AuNiSn4 [I-4m2] by DFT-PBEsol → near-Fermi-level density of states (DOS, window half-width ≈ 0.2 eV) 0.491 states/eV per atom